Calculated properties

Ba3Ir4Ge16 in Fmmm, Y substituting for Ba (18-fold site), 1 in 6
functional: PET-OMAD-S (machine-learned potential)
substitution energy: 0.56 eV

IrNb in P4/mmm, Bi_Nb, 1 out of 16
functional: r²SCAN-L
remark: doubtful: it includes the strain energy of another functional's geometry
substitution energy: 2.18 eV

O₆Sc₂VZn in P1, F_O (site 3 of 6), 1 out of 18
functional: HSE
substitution energy: -1.02 eV

CuPt₇ in Fm3̄m, Ga_Cu, 1 out of 4
functional: r²SCAN
remark: doubtful
substitution energy: -1.27 eV

Co₄InSe₈ in F4̄3m, Sn_In, 1 out of 4
functional: optB88-vdW
remark: doubtful: it includes the strain energy of another functional's geometry
substitution energy: 0.29 eV

Au13Cu3 in Amm2, Pt substituting for Au (site 4 of 7), 1 in 26
functional: r²SCAN
substitution energy: 0.04 eV

Zr6RuTe2 in P31m, Br substituting for Te, 1 in 6
functional: MS-PBEl
remark: doubtful: it includes the strain energy of another functional's geometry
substitution energy: 1.98 eV

In₃N₈Sc₄Y in P2/m, Lu_Sc (site 2 of 2), 1 out of 12
functional: GGA-PBEsol
substitution energy: 0.22 eV

MnPdTe₂ in R3m, Bi_Te (next to 3 Mn and 1 Pd), 1 out of 14
functional: rev-vdW-DF2
remark: doubtful: it includes the strain energy of another functional's geometry
substitution energy: 0.89 eV

Zr2TiC in P-6m2, B substituting for C, 1 in 8
functional: HSE
remark: doubtful: it includes the strain energy of another functional's geometry
substitution energy: 1.16 eV

Sc4Ru3Pd in P4/mmm, Cu substituting for Pd, 1 in 4
functional: SevenNet-0 (machine-learned potential)
substitution energy: 1.43 eV

Ge₅Si₇ in P2, Bi_Ge (site 1 of 3), 1 out of 10
functional: r²SCAN
substitution energy: 1.60 eV

Ba2ScRuO6 in Fm-3m, Eu substituting for Ba, 1 in 6
functional: HSE
remark: not the ground state
substitution energy: 0.15 eV

Cl₆In₂KY in R3, Cd_In (site 2 of 2), 1 out of 6
functional: GGA-PBEsol
substitution energy: 1.12 eV

Au₂Ga₂Y in I4/mmm, Li_Ga, 1 out of 10
functional: PET-OMAD-S (machine-learned potential)
substitution energy: -0.16 eV

TaV₂ Laves phase in Fd3̄m, Zr_Ta, 1 out of 8
functional: GGA-PBEsol
substitution energy: 0.62 eV

Ag₉LaZn₃ in P1̄, Pb_Ag (10-fold site), 1 out of 18
functional: HSE
substitution energy: 0.27 eV

Cd₃GeIn₂O₈ in P1, Ga_Cd (site 1 of 3), 1 out of 6
functional: r²SCAN
substitution energy: -1.75 eV

Cu₄Ge₄U₃ in C2/m, As_Ge (6-fold site), 1 out of 12
functional: PET-OMat-S (machine-learned potential)
substitution energy: -0.14 eV

K3H2GeNO3 in P-1, Sb substituting for Ge, 1 in 4
functional: mBEEF
remark: doubtful: it includes the strain energy of another functional's geometry
substitution energy: 2.49 eV

Cu2CdGeTe4 in I-42m, Bi substituting for Te, 1 in 16
functional: PET-OMAD-S (machine-learned potential)
substitution energy: 1.03 eV

NbTi3O8 in C2/m, In substituting for Ti (site 1 of 2), 1 in 12
functional: r²SCAN+D3(BJ)-ATM
substitution energy: 3.98 eV

Cr₈GaTa₃ in P3m1, Fe_Cr (site 2 of 4), 1 out of 24
functional: HSE
remark: doubtful: it includes the strain energy of another functional's geometry
substitution energy: 0.15 eV

Sc₅Si₃ in P6₃/mcm, W_Sc (15-fold site), 1 out of 30
functional: optB88-vdW
remark: doubtful: it includes the strain energy of another functional's geometry
substitution energy: 1.88 eV

Mg4Sc5Au in P4/mmm, Al substituting for Mg (8-fold site), 1 in 16
functional: PET-OMat-S (machine-learned potential)
substitution energy: -0.96 eV

Co₆NbTi in Fm3̄m, vanadium atom occupying a Ti lattice site, 1 out of 4
functional: r²SCAN-L
remark: doubtful: it includes the strain energy of another functional's geometry
substitution energy: 0.40 eV

wolframite-type GaO₄Ta in P2/c, Ag_Ga, 1 out of 4
functional: r²SCAN
substitution energy: 6.15 eV

CuIn₃Ir₂Mg₃ in P6̄2m, Cd_Mg, 1 out of 9
functional: PET-OMat-S (machine-learned potential)
substitution energy: 0.75 eV

orthorhombic Ba₂O₄Si, Lu_Ba (7-fold site), 1 out of 8
functional: r²SCAN
substitution energy: 2.06 eV

AlCoIrTi in F4̄3m, Ru_Ir, 1 out of 8
functional: r²SCAN
substitution energy: 0.68 eV

Sc4PtPd2Zn in R-3m, Hf substituting for Sc (14-fold site), 1 in 16
functional: HSE
remark: doubtful: it includes the strain energy of another functional's geometry
substitution energy: 0.62 eV

B1 CrN, Au_Cr, 1 out of 16
functional: r²SCAN+rVV10
remark: not the ground state
substitution energy: 6.14 eV